First-principles data

At the r2SCAN level, Mn3O6W [R-3, no. 148] (remark: not the ground state) shows a magnetic moment per atom of 1.50 μ_B/atom.
According to optB88-vdW, C12H20CoN2O12 [C2/m, no. 12] (at p = 1.5 GPa) has a magnetic moment per atom of 0.06 μ_B/atom.
According to rSCAN, GaHfNiPd [F-43m, no. 216] (in the TiPdNiGa lattice) has a magnetic moment per atom of 0.00 μ_B/atom.
At the LDA level, Ni3O [P6_322, no. 182] (in the Ni3N lattice) shows a magnetic moment per atom of 0.00 μ_B/atom.
According to r2SCAN, CoFe5MnNi [Immm, no. 71] (+1.5% isotropic strain within the (001) plane) has a magnetic moment per atom of 2.39 μ_B/atom.
At the r2SCAN level, AgCrTe2 [Cm, no. 8] (remark: not the ground state) shows a magnetic moment per atom of 0.00 μ_B/atom.
At the r2SCAN+rVV10 level, Fe5NiRh4 [P3m1, no. 156] shows a magnetic moment per atom of 1.67 μ_B/atom.
According to HSE06, FeNi4 [I4/m, no. 87] has a magnetic moment per atom of 1.25 μ_B/atom. In the lab, Ni0.8Fe0.2 (alloy, Fm-3m) shows a saturation moment per atom of 1 μB.
According to mTASK, CmCl3 [P6_3/m, no. 176] (strained +3.6% in shear between [11-20] and [1-100]) has a magnetic moment per atom of 1.75 μ_B/atom.
At the r2SCAN level, Fe2Ru5Si [Pbam] (remark: not the ground state) shows a magnetic moment per atom of 0.71 μ_B/atom.
According to r2SCAN, Co3Ni2Pt [I4_1/amd, no. 141] has a magnetic moment per atom of 1.25 μ_B/atom.
According to mBEEF, AlF5V [Immm, no. 71] has a magnetic moment per atom of 0.43 μ_B/atom.
According to r2SCAN, Mn5Co6Si [Immm] (+3% biaxial strain in the (001) plane) has a magnetic moment per atom of 1.75 μ_B/atom.
According to r2SCAN+rVV10, tetragonal double perovskite FeNbO6Sr2 (remark: not the ground state) has a magnetic moment per atom of 0.50 μ_B/atom.
At the TPSS level, Cl6Cs2FeLi [Fm-3m, no. 225] (remark: not the ground state) shows a magnetic moment per atom of 0.50 μ_B/atom.
At the r2SCAN level, CaCuFeGe2 [I-4m2, no. 119] (+1.2% isotropic strain within the (001) plane) (remark: not the ground state) shows a magnetic moment per atom of 0.55 μ_B/atom.
According to PBEsol, Cu2FeNi [I-4m2, no. 119] has a magnetic moment per atom of 0.85 μ_B/atom.
According to BEEF-vdW, Co6Ge4Pt [P3m1, no. 156] has a magnetic moment per atom of 0.35 μ_B/atom.
According to HSE06, TaWMo4CoIr [Pmm2] has a magnetic moment per atom of 0.41 μ_B/atom.
According to r2SCAN, C8Cr3Hf2Ta3 [P2/m, no. 10] ([001] axis strained uniaxially by +1.5%) has a magnetic moment per atom of 0.43 μ_B/atom.
At the PBEsol level, GaMnPtRu [R3m, no. 160] shows a magnetic moment per atom of 0.00 μ_B/atom.
According to r2SCAN, C2FeLu [P4/nmm, no. 129] has a magnetic moment per atom of 0.48 μ_B/atom.
According to AM05, AlC2Cr2Ta [P6_3/mmc, no. 194] has a magnetic moment per atom of 0.46 μ_B/atom.
At the AM05 level, MnNi7 [Im-3m, no. 229] (in the MnFe7 lattice) shows a magnetic moment per atom of 0.91 μ_B/atom.
According to r2SCAN, Fe3Ir3Co8 [Cmmm] (+3% uniaxial strain along [010], other dimensions held) has a magnetic moment per atom of 1.88 μ_B/atom.
At the HSE06 level, Ga2MnO8Sb [Cmmm, no. 65] (at p = 10 GPa) shows a magnetic moment per atom of 0.17 μ_B/atom.
At the v2-sregTM level, BiCa2MnO6 [C2/m, no. 12] shows a magnetic moment per atom of 0.30 μ_B/atom.
According to PBEsol, Fe2OY [Imma, no. 74] ([010] axis strained uniaxially by -0.5%) has a magnetic moment per atom of 0.15 μ_B/atom.
At the SCAN level, WRhCoCu [F-43m] (on the lattice of NbRhCoCu) shows a magnetic moment per atom of 0.28 μ_B/atom.
At the EV93 level, Mn2MoNiO6 [R3, no. 146] (remark: doubtful) shows a magnetic moment per atom of 0.74 μ_B/atom.
At the r2SCAN level, BaLa2FeO6 [R-3] (on the lattice of BaSc2FeO6) (remark: doubtful) shows a magnetic moment per atom of 0.20 μ_B/atom.
According to HSE06, MnS2Zn [P3m1, no. 156] (↑↓↑↓ spin stacking of (10-10) planes) has a magnetic moment per atom of 0.00 μ_B/atom.